formula; system; method; remark; result
one Cr atom on free-standing pristine hexagonal bilayer SiO2; where it lands; r²SCAN+rVV10; this method missed its lab check; distance of the atom from the monolayer mid-plane 4.47 Å
one Ar atom on free-standing graphene with a divacancy whose 4 rim atoms are replaced by N; in the physisorbed state; r²SCAN+rVV10; -; "guest–midplane distance 2.83 Å; radial distance from the surface normal through the defect centre 0.42 Å; net Bader charge of argon 0.00 e; minimum Ar(guest)–N(sheet) distance 3.41 Å; minimum Ar(guest)–C(sheet) distance 3.66 Å; largest shift in position of a sheet atom 0.01 Å"
single Ta atom on freestanding 1T-ZrS2 monolayer with two S vacancies at nearest sites on opposite faces; at its final position after adsorption; r²SCAN+rVV10; this method missed its lab check; distance of the atom from the monolayer mid-plane 1.97 Å
single Al adatom on a free-standing pristine 1H-NbS2 monolayer; at the highest point of the minimum-energy path through the sheet; rev-vdW-DF2; -; "distance of the atom from the monolayer mid-plane 0.04 Å; net Bader charge of Al 2.13 e; Al magnetic moment (Hirshfeld) 0.00 μB; total magnetic moment 0 μB; nearest-neighbor Al–S distance 2.23 Å; nearest-neighbor Al–Nb distance 2.72 Å"
one Bi atom on free-standing monolayer 1H-MoS2 with one Mo vacancy; at its deepest site; r²SCAN+rVV10; -; "distance of the atom from the monolayer mid-plane 0.00 Å; net Bader charge of Bi 1.31 e; Bi magnetic moment (Hirshfeld) 0.02 μB; total magnetic moment 1 μB; nearest-neighbor Bi–S distance 2.63 Å; nearest-neighbor Bi–Mo distance 3.25 Å"
Ta adatom on a free-standing 1H-MoS2 monolayer with a V_S2 column vacancy (top and bottom S of the same column missing); at its final position after adsorption; r²SCAN+rVV10; this method missed its lab check; distance of the atom from the monolayer mid-plane 1.72 Å
one Mo atom on free-standing graphene with a divacancy whose 4 rim atoms are replaced by N; at the transition state for passing through; r²SCAN+rVV10; -; "distance of the atom from the monolayer mid-plane 0.00 Å; net Bader charge of Mo 1.50 e; nearest-neighbor Mo–N distance 2.00 Å; structural deformation energy of the sheet 0.96 eV"
Y adatom on a free-standing 1H-MoTe2 monolayer with a V_Te2 column vacancy (top and bottom Te of the same column missing); at the highest point of the minimum-energy path through the sheet; r²SCAN+rVV10; -; "distance of the atom from the monolayer mid-plane 1.81 Å; net Bader charge of Y 1.59 e; Y magnetic moment (Hirshfeld) 0.23 μB; total magnetic moment 1 μB; nearest-neighbor Y–Mo distance 2.91 Å; nearest-neighbor Y–Te distance 3.07 Å"
one Ru atom on free-standing monolayer 1H-WS2 with a vacancy of one W and all its six S neighbours; where it lands; r²SCAN+rVV10; this method missed its lab check; distance of the atom from the monolayer mid-plane 0.00 Å
Pd adatom on freestanding 1H-MoS2 (monolayer) with a triple S-column vacancy around one ring; at the highest point of the minimum-energy path through the sheet; r²SCAN+rVV10; -; "distance of the atom from the monolayer mid-plane 0.00 Å; net Bader charge of Pd -0.72 e; Pd magnetic moment (Hirshfeld) 0.08 μB; total magnetic moment 2 μB; nearest-neighbor Pd–Mo distance 2.42 Å; structural deformation energy of the sheet 2.46 eV"
single Al atom on freestanding 1T-SnS2 monolayer with two S vacancies at nearest sites on opposite faces; at the minimum-energy position; r²SCAN+rVV10; -; "distance of the atom from the monolayer mid-plane 0.66 Å; net Bader charge of Al 2.05 e; nearest-neighbor Al–S distance 2.26 Å; nearest-neighbor Al–Sn distance 2.79 Å"
single Pd atom on freestanding 1T-PtSe2 monolayer with two Se vacancies at nearest sites on opposite faces; at its final position after adsorption; r²SCAN+rVV10; this method missed its lab check; distance of the atom from the monolayer mid-plane 1.45 Å